DFT results

1. amorphous In-Ga-Zn oxide (In:Ga:Zn = 1:3:2), nearest metal to an H on metal at an O vacancy holding one H (charge -1; with two electrons trapped on metals): LAK on r²SCAN geometries (remark: such values missed their lab check; a learned potential made the glass; some sites may ionize in a larger cell; some sites include a lasting rearrangement of the glass; most sites are probably less stable than at charge +1) ⁷¹Ga QCC magnitude (C_Q), avg. of 15 sites where the metal is Ga 19.7 MHz, smallest absolute ⁷¹Ga NQCC (C_Q) across 15 sites where that atom is Ga 8.7 MHz, maximum absolute ⁷¹Ga quadrupolar coupling constant C_Q among 15 sites where that atom is Ga 31.9 MHz, 1σ spread in the absolute ⁷¹Ga quadrupole coupling constant C_Q across 15 sites where the atom is Ga 7.5 MHz, average absolute C_Q of ⁷¹Ga, 11 sites with 3 O and 1 H neighbours 21.4 MHz, average absolute C_Q of ⁷¹Ga, 4 sites with 4 O and 1 H neighbours 15.1 MHz